formula  space group  functional  average volume per atom [Å^3/atom]
Hg2NbVO6  P1  optB88-vdW  14.7